Calculations on a sulfur substitutional on oxygen in alpha-quartz silica (charge +1, spin 1/2, about C1 symmetry, nucleus: S with 2 Si at 2.17 to 2.18 Å, part of the defect and with the most spin) with DD-PBE0 on HSE06 geometries (remark: the isotropic part lacks core polarization) yield an isotropic hyperfine parameter a for ³³S of 33.9 MHz and a ³³S anisotropic hf interaction constant b (A_parallel = a_iso + 2b) of 85.9 MHz.